Calculated properties

## TiGeSi [No. 123]
LAK results
average DOS within approximately ±0.2 eV of the Fermi level: 0.676 states/eV per atom

## ZnTaF6 [P312]
r2SCAN+rVV10 results
remark: doubtful: a missing or small moment may come from starting with too little spin, or none
heat of formation: -2.94 eV atom⁻¹

## L12 MnNi3 [Pm-3m], +1.6% biaxial strain in the (001) plane, other dimensions held
TM results
average DOS within approximately ±0.2 eV of the Fermi level: 0.730 states/eV per atom
Fermi-surface average of vF: 3.351 10⁵ m/s
degree of spin polarisation around EF: 4.71 %
highest spin magnetic moment among all atomic sites: 3.377 μB
strain energy: 7.577 meV atom⁻¹
average in-plane stress (σxx + σyy)/2 (tensile > 0): 7.276 GPa
experiment: unstrained MnNi3 (Pm-3m): ordered moment 3.18 μB (powder, for Mn, ordered, W = 0.905, neutron diffraction)

## cesium potassium rubidium selenide Cs2KRbSe2 [No. 115]
DFT (PBEsol) results
elastic-constant Debye temperature TD: 118.8 K